First-principles data

r2SCAN run on Sc8Li3Mg (space group Cm) finished: formation energy = 0.09 eV per atom
AM05 run on tetragonal Fe2Pt3 (space group #139), lattice fixed to that of Fe2Ni3 finished: density of states within about 0.2 eV of the Fermi level = 1.204 states/eV per atom, spin polarisation near the Fermi level = 17.03 %, largest spin moment on one atom = 2.006 μB
PET-OMAD-S (machine-learned potential) run on Mg2Cd3S5 (space group R3m), +0.75% biaxial strain in the (0001) plane finished: energy relative to the unstrained cell = 0.842 meV/atom, mean in-plane stress, positive in tension = 0.730 GPa
DD-r2SCANH run on monoclinic ordered Mg0.25Zn0.25Cd0.5Te (space group #8), +1.5% equibiaxial strain in (010) finished: calculated band gap = 2.15 eV